Simulation summary

transition-state theory on CCSD(T)//PBE0-D3(BJ) run on gas-phase reaction GeH3(NEt2) → GeH4 + EtN=CHMe (remark: not checked against measurements) finished: log10 of the high-pressure rate constant in s⁻¹ (200 °C) = -21.7, log10 of the high-pressure rate constant in s⁻¹ (300 °C) = -15.5, log10 of the high-pressure rate constant in s⁻¹ (400 °C) = -11.2
transition-state theory on r2SCAN-D4//PBE0-D3(BJ) run on gas-phase reaction AsH2(NEtMe) → AsH2(NHMe) + C2H4 (remark: not checked against measurements) finished: log10 of the high-pressure rate constant in s⁻¹ (200 °C) = -15.0, log10 of the high-pressure rate constant in s⁻¹ (300 °C) = -10.0, log10 of the high-pressure rate constant in s⁻¹ (400 °C) = -6.5